Calculated properties

ordered Hf0.5Zr0.5N in P-6m2, [1-100] axis strained uniaxially by +1% by optB86b-vdW → volume 12 Å³/atom
CuGe2O5Ti in P3m1, in the CuGe2SnO5 lattice by rev-vdW-DF2 → mean distance to the nearest neighbour 1.998 Å, mean distance from the Ti site to its 6 nearest neighbours 2.038 Å
BaO6SrZr2 in Amm2 by DFT (PBEsol) → calculated band gap 3.2 eV
CuPtSc2V2 in P4/mmm, under 4 GPa pressure by WC → density of states within about 0.2 eV of the Fermi level 0.905 states/eV per atom
CsCl-type CoTi by RPBE → density of states within about 0.2 eV of the Fermi level 0.827 states/eV per atom, mean Fermi velocity 3.551 10⁵ m/s, spin polarisation near the Fermi level 50.84 %, largest spin moment on one atom 0.963 μB
B4Co2FeNi in Pm, under 8 GPa pressure by DFT (PBE) (remark: doubtful) → density of states within about 0.2 eV of the Fermi level 0.278 states/eV per atom
ReO3-type tungstia, [111] axis strained uniaxially by +3% by GW (G0W0 from PBE) → calculated band gap 0.8 eV [expt.: WO3 (P21/c): band gap = 2.6 eV (n-type)]
MgMnSSe in R3m by DFT (PBEsol) (remark: not the ground state) → magnetic moment 1.2 μB/atom